Simulation summary

Crystal; Space group; Method; Average Hg-site bond length (4 nearest neighbors) [Å]
Hg1 S1 Se2 Te3 Zn5; Pm; HSE06; 2.705
Hg3 S2 Se4 Zn3; Cm; HSE06; 2.608
Hg3 Mg1 S2 Se1 Te1; Pm; r²SCAN; 2.661
Cd5HgS3Te3; Cm; HSE06; 2.690